## Si0.5Ge0.5(100)-p(2×2) (clean, asymmetric-dimer model), F atom (bonded to Ge of the surface) of reacted SF6 (split into F3S (on Ge), F (on Ge) and 2 × F (on Si)), coverage 0.82 per nm²
r2SCAN+rVV10 results
remark: one random arrangement of the alloy; other products may be lower
F–Ge(surf) bond length: 1.75 angstrom
vertical distance above the highest heavy atom of the adsorbate-free surface: 1.2 angstrom